Computed values

With r2SCAN, we obtain for a niobium dopant on a titanium site in Hf2 N5 Ti2 Zr1 [C2/m, No. 12] (1 of 6 replaced) a substitution energy of 1.34 eV.
Calculations on a strontium dopant on a barium site in ThCr2Si2-type BaPd2As2 (1 of 5 replaced) with r2SCAN+rVV10 (remark: doubtful: it includes the strain energy of another functional's geometry) yield a substitution energy of 0.00 eV.
With optB88-vdW, we obtain for a gallium dopant on an aluminum site (next to 4 Pt) in Al8 Cu1 Pt3 [Cmmm, No. 65] (1 of 16 replaced) (remark: doubtful: it includes the strain energy of another functional's geometry) a substitution energy of 0.60 eV.
With LDA, we obtain for a lead dopant on a zinc site in As1 Na1 Zn1 [P4/nmm, No. 129] (1 of 8 replaced) (remark: doubtful: it includes the strain energy of another functional's geometry) a substitution energy of 1.98 eV.
Calculations on an arsenic dopant on a sulfur site (6-fold site) in a sheet of Bi2 Ge1 S2 Te2 (1 of 8 replaced) with PBEsol yield a substitution energy of 1.14 eV.
With LDA, we obtain for a manganese dopant on a mercury site (next to 1 Se and 3 Te) in Hg2 Se1 Te1 [P3m1, No. 156] (1 of 18 replaced) (remark: doubtful: it includes the strain energy of another functional's geometry) a substitution energy of 0.12 eV.
With r2SCAN+D3(BJ), we obtain for a niobium dopant on a tin site in Ge1 Se6 Sn2 [P-3m1, No. 164] (1 of 8 replaced) a substitution energy of -1.04 eV.
Calculations on a boron dopant on a silicon site (site 1 of 4) in C5 Ge1 Si4 Sn2 [Cm, No. 8] (1 of 12 replaced) with r2SCAN (remark: doubtful) yield a substitution energy of 0.56 eV.